{"compound": "AgAl5Te2Se6", "space_group": "P2", "method": "r2SCAN+rVV10", "modulus of rigidity [GPa]": 21, "modulus of elasticity [GPa]": 55}